{"compound": "In2O3 in the amorphous phase", "system": "O atom (bonded to 4 In; 2.48 Å from the defect) at an O vacancy (charge +2; the missing O was bonded to 4 In; nearest metals In at 2.1 Å, In at 2.1 Å, In at 2.6 Å, In at 3.0 Å and In at 3.5 Å)", "method": "LAK on r2SCAN geometries", "remark": "such values missed their lab check; a learned potential made the glass", "C_Q(¹⁷O) [MHz]": 3.61}
{"compound": "IrAl", "space_group": "Pm-3m", "system": "Ag migration by the vacancy mechanism, on Al's site, paired with a vacancy of Al", "method": "r2SCAN", "remark": "not checked against measurements; the ideal crystal is unstable in this method; activation energies built on it missed their lab check", "Em (3D) [eV]": 2.63, "energy of the highest solute–vacancy exchange transition state above the lowest-energy solute–vacancy pair [eV]": 2.63}
{"compound": "Zr (single atom) / free-standing pristine 1L GaSe", "method": "r2SCAN+rVV10", "remark": "not checked against measurements; the atom pulls one of the sheet's from its place", "through-plane migration barrier across the sheet from the landing site [eV]": 2.18}
{"compound": "RuSi", "space_group": "Pm-3m", "system": "in hydrostatic tension", "method": "r2SCAN", "remark": "past the first instability in r2SCAN", "length of the most stretched Ru–Si bond at 18% mean linear strain [angstrom]": 2.977}